KLiCdO₂ (C2/m, No. 12); MACE-MPA-0+D3(BJ) (machine-learned potential) (remark: without LO-TO splitting); maximum zone-center phonon frequency (no LO-TO splitting) 491 cm⁻¹